TiO₂:Te (rutile, 2 Te_Ti in 8 f.u.), one quasirandom arrangement, vanishing stress tensor, sp. gr. Cm; DFT (PBEsol) (remark: not checked against measurements); theoretical bandgap 1.34 eV
Mo adatom on Mo(110), 1.5% biaxial tension; r2SCAN+rVV10 (remark: this method missed its lab check on metal adatoms); atomic adsorption energy with respect to the isolated atom (negative means binding) -4.879 eV
aqueous-phase conversion of [MoOF₄(OH)]⁻ to [MoOF₅]⁻ by HF with release of H₂O; ωB97M-V/C-PCM//B3LYP-D4 with no outer waters (remark: not checked against measurements, and ωB97M-V/SMD's mean absolute error on binding constants is 8.1 log units); log10 equilibrium constant (25 °C) 2.1
electron-induced heterolytic dissociation BCl(NH₃) → BCl⁻ + NH₃⁺ in the gas phase; ωB97M-V//ωB97X-D3(BJ) (remark: not checked against measurements); thermochemical threshold Eth(0 K) 10.46 eV
amorphous Ta₂O₅ with 4.7×10¹⁴ OH/cm², reaction O-H* + Ru(EtCp)(NC4H4) → O-Ru(EtCp)* + pyrrole (Ru(EtCp)(NC4H4) = (ethylcyclopentadienyl)(pyrrolyl)ruthenium), 1.27 nm² periodic slab, gas held at 10 Pa; transition-state theory on rev-vdW-DF2//r2SCAN+rVV10 (remark: not checked against measurements; one patch of a glass that a learned potential made; the slab has a lower form); Arrhenius activation energy for desorption of the gaseous product at 250 °C 0.90 eV; log10 k in s⁻¹ for the product desorption step at 250 °C 8.7
B20 CoSi (P2₁3); HSE06 hybrid DFT (remark: not checked against measurements; this method has a lower state, which isn't used); ballistic conductance per unit area across the (001) plane 0.0234 ×10¹⁵ S/m²; ballistic conductance per unit area across the (110) plane 0.0233 ×10¹⁵ S/m²; ballistic conductance per unit area across the (111) plane 0.0234 ×10¹⁵ S/m²; ⟨G/A⟩ in the ballistic limit, averaged over all plane normals 0.0233 ×10¹⁵ S/m²
gas-phase dissociative electron attachment e⁻ + GeHEt2 → GeHEt + C2H5⁻; B2GP-PLYP-D3(BJ)//ωB97X-D3(BJ) (remark: not checked against measurements); thermochemical threshold Eth(0 K) 2.31 eV
amorphous SiO2 with 4.1 OH per nm², reaction O-H* + Mo(NtBu)2(NMe2)2 → O-Mo(NtBu)2(NMe2)* + HNMe2 (Mo(NtBu)2(NMe2)2 = bis(tert-butylimido)bis(dimethylamido)molybdenum) at a full inhibitor layer of (dimethylamino)trimethylsilane (bound by SiMe3(NMe2) + H* → SiC3H9* + C2H7N; 2.8 per nm²), 1.45 nm² cell, gas at 10 Pa; transition-state theory on r2SCAN+rVV10 (remark: not checked against measurements; one patch of a glass that a learned potential made; the slab has a lower form; with estimated vibrations); Arrhenius parameter Ea for the rate constant from the adsorbed state at 250 °C 2.12 eV; log10 A (s⁻¹), reaction from the adsorbed state, 250 °C 7.8; log10 of the rate constant from the adsorbed state in s⁻¹ at 250 °C -12.6; log10 of the reverse rate constant in s⁻¹ at 250 °C 11.1; base-10 logarithm of the reactive sticking coefficient, 250 °C -27.0
amorphous HfO2 on amorphous SiO2, O atom (bonded to 3 Hf at 2.08 to 2.13 Å; 2.1 Å from the defect's centre; 5.2 Å into the amorphous HfO2 from the interface) at an O vacancy (charge +2; 5.5 Å into the amorphous HfO2 from the interface) in a stack; HSE06 ΔSCF (remark: atoms' shifts narrowly missed their lab check; one small model of the interface); O 1s core-level shift relative to the same atom in the defect-free structure 0.58 eV
single Rh atom adsorbed at a close-packed step of Ta(110); transition-state theory on PBEsol (remark: the same calculation in r2SCAN+rVV10 missed its lab check on barriers); adatom jump rate per path on the terrace at 25 °C 36 s⁻¹; adatom jump rate per path on the terrace at 100 °C 4900 s⁻¹; adatom jump rate per path on the terrace at 250 °C 1.3e+06 s⁻¹; adatom jump rate per path on the terrace at 400 °C 3e+07 s⁻¹
4H-SiC, phosphorus-hydrogen pair (P(C)–Hᵢ), 4H polytype, charge 0, Cs symmetry, local vibrational mode: the 3rd highest of 3; r2SCAN meta-GGA; kinetic energy distribution (KED) fraction for the H atom in the defect 0.94; angle between the c axis and the displacement of the defect H atom 19 °
gas-phase reaction Pt(MeCp)Me3 + NH3 → PtMe3(NH2) + MeCpH; transition-state theory on ωB97M(2)//PBE0-D3(BJ) (remark: not checked against measurements; the saddle lies below the separated products; the barrier from the reactants' complex may be much higher); log10 of the rate per molecule in s⁻¹ at a co-reactant partial pressure of 100 Pa and 200 °C -12.4; log10 of the rate per molecule in s⁻¹ at a co-reactant partial pressure of 100 Pa and 300 °C -9.9; log10 of the rate per molecule in s⁻¹ at a co-reactant partial pressure of 100 Pa and 400 °C -8.2
gaseous ScCl2I⁻, doublet, anion of: dichloroiodoscandium; ωB97X-D3(BJ); harmonic vibrational frequency of mode 1 of 6 (ascending order) 60 cm-1; harmonic vibrational frequency of mode 2 of 6 (ascending order) 74 cm-1; harmonic vibrational frequency of mode 3 of 6 (ascending order) 77 cm-1; harmonic vibrational frequency of mode 4 of 6 (ascending order) 201 cm-1; harmonic vibrational frequency of mode 5 of 6 (ascending order) 344 cm-1; harmonic vibrational frequency of mode 6 of 6 (ascending order) 387 cm-1
amorphous InGaZnO4 of low density (4.75 g/cm³), O atom (bonded to 2 In and 1 Zn at 1.95 to 2.09 Å), defect-free, quenched sample 4; r2SCAN meta-GGA (remark: such values missed their lab check; a learned potential made the glass); oxygen-17 quadrupolar coupling C_Q 5.48 MHz; ηQ 0.55
rocksalt-structured GaN with 4.17% of its cation sites taken by Mg and 4.17% by Hf, relaxed lattice parameters and positions (zero stress), one Ga₄₄Mg₂Hf₂N₄₈ SQS, no configurational averaging; r2SCAN+rVV10; effective coordination number around Ga 5.9; mean bond length of gallium atoms 2.109 Å; effective coordination number around Hf 6.0; mean bond length of hafnium atoms 2.168 Å; effective coordination number around Mg 6.0; mean bond length of magnesium atoms 2.189 Å
rhombohedral AlF₃, tantalum in an interstitial position, under the most favourable growth conditions for the dopant, Δμ_Ta = 0 eV relative to the elemental phase; r2SCAN with HSE06 band edges (remark: a lower state may be missing; an unsure finite-size correction; not checked against measurements); E_form at the VBM (q = +5) -15.22 eV; E_form at the VBM (q = +4) -12.73 eV; E_form at the VBM (q = +3) -9.55 eV; E_form at the VBM (q = +2) -4.74 eV; E_form at the VBM (q = -3) 39.41 eV; formation energy with the Fermi level at midgap 5.78 eV
hydroxylated wurtzite ZnO(0001), with 5.6 bridging OH per nm², after replacing 0.9 OH per nm² by F, reaction OH(surface) + 1/2 F2(g) → F(surface) + 1/2 O2(g) + 1/2 H2(g), 1.08 nm² cell; rev-vdW-DF2//r2SCAN+rVV10 (remark: not checked against measurements; the polar slab has an unscreened field); coverage-averaged reaction energy, 0 → this coverage -0.66 eV
amorphous HfO₂ with 6.7×10¹⁴ OH/cm², reaction O-[C6H11]* + Ru(EtCp)2 → O-Ru(EtCp)* + [C6H11]EtCp (Ru(EtCp)2 = bis(ethylcyclopentadienyl)ruthenium) at a full inhibitor layer of 3-hexyne (bound by hexyne + H* → C6H11*; 2.5 per nm²), lateral cell area: 1.19 nm²; HSE06-D3(BJ)//r2SCAN+rVV10 (remark: not checked against measurements; one patch of a glass that a learned potential made; the separated products may be too high); net reaction energy with reactants and products at infinite separation 2.90 eV
amorphous In-Ga-Zn oxide (In:Ga:Zn = 1:3:6), O atom (bonded to 1 In, 1 Ga and 2 Zn at 1.87 to 2.36 Å), defect-free, quenched sample 3; r2SCAN with semicore states (remark: such values missed their lab check; a learned potential made the glass); oxygen-17 quadrupolar coupling C_Q -3.21 MHz
rutile-type TiO₂, (101) epilayer at 25% of the pseudomorphic strain on IrO₂, SG P21/c; r2SCAN+rVV10 (remark: not checked against measurements); oxygen character of the valence-band-edge states 0.97; normalized projection of the CBM onto Ti atoms 0.96
reaction Ni(tmeda)Cl2* → NiCl2* + tmeda* on Si-terminated NiSi2(111), tmeda: tetramethylethylenediamine; r2SCAN+rVV10//rev-vdW-DF2 (remark: this method puts whole depositions too far uphill; may be bound too weakly, as this method favours another spin); energy change of the surface reaction, each species adsorbed on its own -0.65 eV
dissociative electron attachment to gas-phase TiCl₂(NH₂) yielding TiCl(NH₂)⁻ + Cl; PBE0-D3(BJ)//ωB97X-D3(BJ) (remark: not checked against measurements); thermochemical threshold Eth(0 K) 4.13 eV
gaseous BCl(OH), name: chloro(hydroxo)boron; ωB97X-D3(BJ); zero-point energy correction 0.493 eV
the reaction Ti(N(CH3)2)(NH2)* → Ti(HN(CH3)2)(NH)* on N/Ti-terminated TiN(100); RPBE//rev-vdW-DF2 (remark: this method puts whole depositions too far uphill); energy change of the surface reaction, each species adsorbed on its own 0.83 eV